Compound, Symmetry, Case, Theory, Result
Co7NiSi16, Fm-3m, -, DFT (r2SCAN), atomic volume 12.5 Å³/atom
Mn3Co, Cmcm, (010) surface plane, DFT (r2SCAN), work function 4.65 eV